DFT results

Crystal, Symmetry, Case, Functional, Remark, Result, experiment
ordered In0.5Al0.5P, "P-4m2, no. 115", zirconium atom occupying an indium lattice site, DD-RSH-CAM, a lower state may be missing; a further charge may be stable; this method missed its lab check, highest stable charge 1 e, -
aqueous reaction with reactants SiH2(NH2)(SiH3) and H2O and products SiH2(OH)(NH2) and SiH4, -, "undissociated solutes at 1 mol L⁻¹ in pure water, no explicit solvent molecules", LC-ωPBE-D3(BJ)/SMD//B3LYP-D4, checked against only a few measurements, Gibbs energy of reaction at 25 °C -102.4 kJ/mol, -
one adsorbed V atom on an Ru(10-10) substrate, -, -, transition-state theory on PBEsol, the same calculation in r2SCAN+rVV10 missed its lab check on barriers, rate per path of hopping in the easiest direction (25 °C) 6.7e+07 s⁻¹; rate per path of hopping in the easiest direction (100 °C) 6.1e+08 s⁻¹; rate per path of hopping in the easiest direction (250 °C) 7.5e+09 s⁻¹; rate per path of hopping in the easiest direction (400 °C) 3e+10 s⁻¹, -
"hydroxylated monoclinic HfO2(001), with 7.6 bridging OH per nm²", -, "reaction O-H* + HfCl4 → O-HfCl3* + HCl (first ligand exchange), 1.06 nm² cell", rev-vdW-DF2//r2SCAN+rVV10, r2SCAN+rVV10 missed its lab check on barriers; a higher saddle may lie on the way; a lower path may exist; the saddle covers only a later part of the step; the saddle covers only part of the step, reverse barrier (from the adsorbed products) 0.64 eV, -
"AlN(0001), with three F for every four top Al atoms", -, "surface Al atom (bonded to 3 N; 2.1 Å below the adsorbate-free surface's top heavy atom) beside intact adsorbed pyridine, coverage 1.00 per nm²", r2SCAN ΔSCF on r2SCAN+rVV10 geometries, "its lab check passed, but had no case like this; the slab has an unscreened polarization field; a bond of the surface opens", final-state (screening) part of the Al 2p3/2 shift (relative to the substrate's own line) 0.11 eV, -
Al vacancy near the heterointerface of Al0.25Ga0.75N grown pseudomorphically on GaN(0001), -, "interface 2: N-polar GaN(000-1) in contact with Al0.25Ga0.75N, site 1.0 Å into Al0.25Ga0.75N with 4 N neighbours", r2SCAN, one site in one model; a broken-symmetry spin state; the same calculation in HSE06 missed its lab check, effective correlation energy U (charge 0) 0.93 eV, -
otherwise H-covered Si(001)-2×1, -, "band of the umbrella of SiH3 bonded to Si (one mode per cell) at the reacting site after the step SiH3Cl(g) → SiH3* + Cl* (at the two atoms of one dimer (bare Si and bare Si)), 2.4 nm² cell", PBEsol, the product may have lower forms, harmonic wavenumber 801 cm-1, -
SiF2N(CH3)2(a) → SiFN(CH3)2(a) + F(a) on Ti5Si3(0001)-Si/Ti, -, -, RPBE//rev-vdW-DF2, "the program warned about an electronic state; the barrier may be too low, as DFT didn't follow the whole path", activation barrier from the adsorbed reactant 0.57 eV, -
RuSi, Pm-3m, under a constant hydrostatic pressure of 8 GPa, r2SCAN, -, lattice constant a 2.887 Å, "RuSi (α, CsCl type, Pm-3m) at ambient pressure: a = 2.9 Å"
dehydroxylated α-quartz SiO2(0001) with siloxane bridges, -, "etch step (*O)2SiF2 + HF(g) + H2O(g) → (*O)SiF3 + *OH + H2O(g) (HF breaking the Si-O back bond, with H2O as the proton's relay; once the site has reacted with 2 HF), A_cell = 1.44 nm²", HSE06-D3(BJ)//r2SCAN+rVV10, r2SCAN+rVV10 missed its lab check on barriers, activation barrier (from the adsorbed state) 0.40 eV; transition-state energy (relative to the separated reactants) -0.39 eV; reverse barrier (from the adsorbed products) 0.45 eV, -
[Pb(C3H2O4)2(H2O)]²⁻ in aqueous solution, -, "distorted seesaw, singlet, ligand bound by 3 carboxyl O; ligand, in any protonation state: malonate", ωB97M-V/SMD//B3LYP-D4 with no outer waters, -, intrinsic atomic orbital charge on Pb 1.23 e; mean intrinsic atomic orbital charge per malonate ligand -1.62 e; intrinsic atomic orbital charge on the water ligand 0.01 e; intrinsic atomic orbital charge on the most positive H 0.408 e, -
a single Zn adatom on bare TiC(100), -, -, transition-state theory on rev-vdW-DF2, "the same calculation in r2SCAN+rVV10 missed its lab check on barriers; the prefactor is assumed, and may be tenfold off", rate per path of hopping in the easiest direction (25 °C) 1.9e+11 s⁻¹, -
GaN(10-10) (clean surface), -, "F atom (bonded to Xe) of intact adsorbed XeF2, adsorbed at a surface density of 1.01 × 10¹⁴ per cm²", PBEsol ΔSCF on r2SCAN+rVV10 geometries, "its lab check passed, but had no case like this; at best metastable, as a reacted form is lower; less sure, as electrons probably drifted into a level that the hole pulls down", "core-level F 1s binding energy (from the vacuum level of the adsorbate-free surface, calibrated to one measured line) 688.29 eV", -
Si4O5N2 on (001) silicon, -, "Si atom (bonded to 1 H at 1.47 Å, 2 O at 1.64 to 1.68 Å and 1 N at 1.76 Å; bonded to the added H; 1.7 Å into the amorphous Si4O5N2 from the interface) at an O vacancy with added H (charge 0; spin moment 1 μB; 0.3 Å into the amorphous Si4O5N2 from the interface) in a stack", HSE06, one small model of the interface, intrinsic-atomic-orbital (IAO) charge of Si (ground state) 1.49 e, -
the reaction TaI5(g) + 3/2 [AlI3]2(g) + 7 H2(g) → Al3Ta(s) + 14 HI(g), -, -, optB88-vdW//rev-vdW-DF2, "this method missed its lab check, putting depositions too far uphill", electronic reaction energy 12.84 eV; reaction free energy with each gas at 1 bar (200 °C) 9.17 eV; reaction free energy with each gas at 1 bar (300 °C) 8.51 eV; reaction free energy with each gas at 1 bar (400 °C) 7.85 eV, -
H interstitial in amorphous Sn-Zn-O (Sn:Zn = 1:2), -, "sample size 18 (sites that can act as electron traps), Fermi level at EC", r2SCAN, a learned potential made the glass; not checked against measurements, share of sites whose stable charge is +1 100 %, -
adsorbate-free rutile-type SnO2(110), -, "ligand transfer O* + TiF4 → O-TiF3* + F*, which hands F to a top Sn atom (originally bonded to 5 O), 1.29 nm² slab cell", r2SCAN+rVV10, sensitive to the slab's thickness, length of the new F-Sn bond in the product 1.92 Å; length of the new Ti-O bond in the product 1.78 Å, -
low-k organosilicate glass (SiCOH) with a 1:3 CH3:Si ratio (Si30C10O55H30 supercell), -, "reaction Si-O + HBr → Si-Br + H-O of one molecule with one Si-O bond, bond with min. ETS among those tested", PBE0-D3(BJ) on r2SCAN+rVV10 geometries, "barely checked against measurements; the glass is a bond-switching model; probably about 0.2 eV too low, to judge by coupled cluster on molecules; the attacked bond doesn't fully break", activation barrier (from the molecule's lowest state beside the bond) 1.11 eV, -
"fluorinated monoclinic HfO2(-111), with 18.3 F per nm²", -, "reaction Hf* + F* + Ga(NMe2)3(g) → Hf(NMe2)* + GaF(NMe2)2(g) at a top Hf atom (originally bonded to 6 F; already out on the surface, 6.3 Å from its lattice site), in a rebuilt form of the surface, 1.31 nm² cell", ωB97M-V//r2SCAN+rVV10, "not checked against measurements; includes a rearrangement of the surface; the surface has many rebuilt forms, and lower ones may exist; the surface is metastable, as it has a lower form", reaction energy of the ligand's uptake 0.03 eV, -
"Si-Si back-bond oxidation of edge Si(OH)2-Si on an H-saturated Si10 cluster mimicking a (100) silicon face, by H2O2 and F⁻ in water", -, "3 extra waters included explicitly, relative to the preassociated etchant at 1 M, multistep oxidation path", PBE0-D3(BJ)/SMD//B3LYP-D4, this method missed its lab check, Gibbs energy of the product complex relative to the separated reactants (25 °C) -491.1 kJ/mol, -
solid Ru(C5Me5)(CO)2Cl, -, "molecular crystal, space group P-1, 2 formula units per primitive cell, an ordered model of a disordered crystal", rev-vdW-DF2, this method missed its lab check on differences between like compounds, change in zero-point energy on sublimation -3.6 kJ/mol, -
one Br atom on free-standing monolayer H-phase WSe2 with the closest cross-face pair of Se vacancies, -, position: landing site, r2SCAN+rVV10, -, distance from the sheet's mid-plane 1.93 Å; Bader charge of Br -0.43 e; magnetic moment in the PAW sphere of Br 0.00 μB; shortest distance from the guest Br to the sheet's W 2.57 Å; largest displacement of an atom of the sheet 0.26 Å; net spin moment 1 μB, -
P-site-doped GaP (F-43m) with 7.7×10²⁰ Ge atoms per cm³ (3.12% of that sublattice), -, "periodically doped with neutral impurities, r2SCAN cell parameters from before doping, excluding SOC", HSE06 on r2SCAN geometries, not checked against measurements, energy of the conduction valley at L relative to the band edge (undoped host) 0.240 eV; change on doping in the energy of the conduction valley at L relative to the band edge 0.001 eV; energy of the conduction valley at Γ relative to the band edge (undoped host) 0.508 eV; change on doping in the energy of the conduction valley at Γ relative to the band edge 0.081 eV, -
combined attack of HF and H3O⁺ on a Si(OH)3-OSi(OSiH3)3 cluster representing SiO2 with Si–O bond rupture in aqueous medium, -, "1 M pre-complexed etchant, +3 explicit H2O, associative route", PBE0-D3(BJ)/SMD//B3LYP-D4, "this method missed its lab check; in ωB97M-V/SMD it lies below a neighboring minimum, so is no barrier from that side", "Gibbs energy of the second transition state relative to the separated reactants (H transfer, 25 °C) 36.0 kJ/mol", -
substitutional F at the O site in low-density amorphous InGaZnO4 (ρ = 4.75 g/cm³), -, O site originally coordinated by Ga (1.80 Å) and two Zn (1.91 and 2.10 Å), HSE06, a learned potential made the glass; not checked against measurements; one site in one model, "Fermi level, counted upwards from the conduction band minimum, at which the ion takes two electrons and parts into a neutral O vacancy and a distant ion (charge +1) 0.11 eV", -
Al3Hf intermetallic, "I4/mmm, no. 139", "hop of a host Hf atom into an adjacent Hf vacancy, D0_22 (tI8) polymorph, migration path of 3.92 Å, initial-to-final site vector (0, -1, 0) in crystal coordinates", r2SCAN + a wind-force scattering model, this method missed its lab check; may depend on the cell's size; another atom leaves its site on the way; its sign is often wrong in transition metals, "electron-wind coefficient K, the wind's effective charge times the resistivity (negative if pushed along the electron flow) (current along the jump) -337 μΩ cm", -
Pt(111) (clean surface), -, "surface Pt atom (bonded to 9 Pt, and to Si of the adsorbate; 0.2 Å above the adsorbate-free surface's top heavy atom) beside reacted SiMe3(NHSiMe3) (split into C5H16NSi2 (on Pt) and CH3 (on Pt)), adsorbed at a surface density of 0.94 × 10¹⁴ per cm²", r2SCAN ΔSCF on r2SCAN+rVV10 geometries, "its lab check passed, but had no case like this; other products may be lower", "core-level Pt 4f7/2 binding energy (from the Fermi level, calibrated to one measured line) 71.49 eV; core-level Pt 4f7/2 binding-energy shift (relative to the substrate's own line) 0.42 eV; initial-state part of the Pt 4f7/2 shift (relative to the substrate's own line) -0.07 eV; final-state (screening) part of the Pt 4f7/2 shift (relative to the substrate's own line) 0.49 eV", -
"bare Ge(100), with buckled dimers (p(2×2))", -, "C atom (in C6H18N3Zr; bonded to 3 H and N; C-N 1.45 Å; one of 5 alike) of the adsorbed product of the step Zr(NMe2)4 → Zr(NMe2)3* + NMe2*, coverage 0.78 per nm²", HSE06 ΔSCF on r2SCAN+rVV10 geometries, not checked against measurements; the product may have lower forms, "core-level C 1s binding-energy shift (relative to C bonded to 3 H and N in gaseous Zr(NMe2)4, a mean over 8 such atoms) 0.19 eV", -
the reaction NHN* → NH* + N* on Ir(100), -, -, RPBE//rev-vdW-DF2, -, activation barrier from the adsorbed reactant 0.50 eV, -
unmodified nickel (111), -, "ordered monolayer of the thiol C12H26S (R-SH → RS* + ½ H2, R = dodecyl), 5.5 × 10¹⁴ molecules/cm², 2 per cell", rev-vdW-DF2, this kind of calculation missed its lab check; not fully relaxed, "monolayer thickness (from the uncoated surface's top atom to the molecules', not counting H) 16.0 Å", -
"MgO(100) surface, no adsorbates or surface termination groups", -, "reaction ZnEt2 → ZnEt* + Et* (dissociative adsorption), in-plane supercell area 1.41 nm²", ωB97M-V//r2SCAN+rVV10, not checked against measurements, adsorption energy before reaction (negative if bound) -0.90 eV, -
coupled transfer of 2 e⁻ and 2 H⁺ to the [Sn(C2O4)(OH)3(H2O)]⁻ anion in water to form [Sn(C2O4)(OH)]⁻ plus 3 H2O, -, "ligand, in any protonation state: oxalate", ωB97M-V/SMD//B3LYP-D4 with no outer waters, this method missed its lab check; the method's mean absolute error on like measurements is 0.49 V, standard reduction potential vs SHE 0.30 V, -